DFT results

Crystal & Symmetry & Case & Functional & Remark & Total magnetic moment per cell [μ_B] & Largest local spin magnetic moment μ$_{spin}$ [μ_B] \\
\hline
orthorhombic copper germanate & - & Pb-on-Ge substitution (Pb$_{Ge}$), site fraction 1/8 & optB86b-vdW & not the ground state & 4 & 0.556 \\
6H-zinc sulfide & P6$_{3}$mc & Au-on-Zn substitution (Au$_{Zn}$) (site 1 of 3), site fraction 1/24 & r2SCAN & doubtful: the moment doesn't fit the electron count, so bands are partly filled on this k-mesh & 0.778 & 0.200 \\
SrLaAuSTe$_{2}$ & Cmcm & neutral La-on-Au antisite defect (La$_{Au}$), calculated in a cell of 36 atoms & AM05 & doubtful: the moment doesn't fit the electron count, so bands are partly filled on this k-mesh & 1.222 & 0.422 \\
β-bismuth tetratitanate & - & Ge-on-Bi substitution (Ge$_{Bi}$), site fraction 1/6 & PBEsol & doubtful: the cell isn't fully relaxed & 1 & 0.159 \\